DFT results

compound	system	theory	remark	ground-state Bader charge of Cl [e]
clean AlN(10$\bar{1}$0) surface	Cl atom (bonded to Cl, and to Al of the surface) of intact adsorbed Cl2, θ = 1.08 nm⁻²	r2SCAN on r2SCAN+rVV10 geometries	at best metastable, as a reacted form is lower	-0.22